We ran r²SCAN on tetragonal Al8Rh2Eu2SiGe3 (#107) and found that its electronic DOS in a window of about ±0.4 eV centered on the Fermi energy is 0.485 states/eV per atom, its spin polarisation in the vicinity of the Fermi level is 57.50 % and its maximum spin magnetic moment on a single atom is 6.480 μB.